Computed values

[LAK on r2SCAN geometries] low-density a-InGaZnO₄ model with ρ = 4.75 g·cm⁻³, Ga atom (neighbours O at 1.81, 1.81 and 1.89 Å; nearest metal Ga at 2.94 Å; 1.81 Å from the defect) with the most spin in its sphere at an O vacancy (charge +1; the missing O was bonded to 1 In and 2 Ga; nearest metals In at 1.8 Å, Ga at 1.8 Å, Ga at 2.8 Å, Ga at 3.2 Å and Zn at 3.6 Å) (remark: a learned potential made the glass; this form is never the stable one in HSE06): atomic s spin population ρ_s in the PAW sphere = 0.065 electrons, spin-up minus spin-down p occupancy of the atom's PAW sphere = 0.085 electrons, d-projected spin population within the atomic PAW sphere = 0.010 electrons